DFT results

DFT-r2SCAN run on CsMnF4 [P4/n], Zn substituting for Mn, 1 in 4 finished: computed widest gap near the Fermi level = 0.866 eV, computed gap between filled and empty levels = 0.866 eV
r2SCAN+D3(BJ) run on Ga6TeSe2S3 [P3m1, No. 156], Si replacing Ga (Si_Ga) (site 5 of 6), 16.7% Si finished: computed widest gap near the Fermi level = 1.076 eV, computed gap between filled and empty levels = 0.000 eV
DFT-r2SCAN run on GdSiO [C2/m, No. 12] finished: largest spin moment on one atom = 6.905 μB
DFT-HSE06 run on NaBa2Sr2Ta3O12 [Fmmm] (remark: doubtful: the cell and its end members may not have kept one structure) finished: energy of mixing from NaBa4Ta3O12 and NaSr4Ta3O12 in the Im-3m structure = 2.149 meV/atom
DFT-r2SCAN run on CdSn3O4 [P21/m], neutral Cd-on-Sn antisite (site 2 of 3), 32-atom cell, from the pure elements (remark: doubtful: it includes the strain energy of another functional's geometry) finished: defect formation energy = 1.58 eV
DFT-r2SCAN run on Cu2SnS2Se [Cmc2_1, No. 36], (1 1 0) face, 5.8 Å film finished: ionization potential = 5.18 eV
vdW-DF-C09 run on hafnium tungsten ruthenium carbide (HfWRuC) [P-6m2, No. 187], neutral vacant C site (Va_C), 32-atom cell, from the pure elements (remark: doubtful: it includes the strain energy of another functional's geometry) finished: defect formation energy = 2.05 eV
DFT-HSE06 run on M-type lutetium orthotantalate, Re replacing Lu (Re_Lu), 1 in 4 finished: lattice constant a = 6.890 Å, lattice constant b = 10.94 Å, lattice constant c = 4.959 Å, mean distance from the doped site to its 8 nearest neighbours = 2.350 Å, change in volume per atom = -0.952 %
DFT-HSE06 run on In4Ga3P2As5 [R3m, No. 160], neutral antisite As on the P sublattice (As_P) (site 1 of 2), 42-atom cell finished: computed widest gap near the Fermi level = 0.504 eV, computed gap between filled and empty levels = 0.504 eV
optB88-vdW run on BaGaAl [P4/nmm], (100) surface, 4.4 Å film finished: ionization potential = 2.94 eV
PBEsol+U run on hexagonal yttrium indate [P6_3cm, No. 185], Pt replacing In (Pt_In), 1 in 6 finished: net spin moment of the cell = 1 μB, largest spin moment on one atom = 0.489 μB
HISS+SOC run on ZrPtSSe3, nanosheet (remark: doubtful) finished: ionization potential = 6.12 eV
LDA+U run on CmO2 [Fm-3m, No. 225] finished: volume = 13.0 Å³ per atom
DFT-PBEsol run on strontium copper chromium arsenide (SrCuCrAs2) [I-4m2, No. 119], (1 0 0) face, 8.0 Å film finished: work function = 3.98 eV
r2SCAN+SOC run on LaPtPdAl2 [P4/nmm], (100) surface, 8.7 Å film finished: density of states within about 0.2 eV of the Fermi level = 0.692 states/eV per atom
DFT-PBEsol run on TiCoAl2 [R-3m], (11-20) surface, 5.5 Å film finished: net moment = 0.24 μB per atom